First-principles data

the gas-phase dissociation GaH(NMe3)⁺ → Ga(NMe3)⁺ + H was studied in ωB97M-V//ωB97X-D3(BJ) (remark: not checked against measurements), where its 0 K dissociation energy equals 0.88 eV.

gas-phase bond cleavage in InHF⁻ yielding InH + F⁻ was studied in ωB97M-V//ωB97X-D3(BJ) (remark: not checked against measurements), where its 0 K dissociation energy equals 2.24 eV.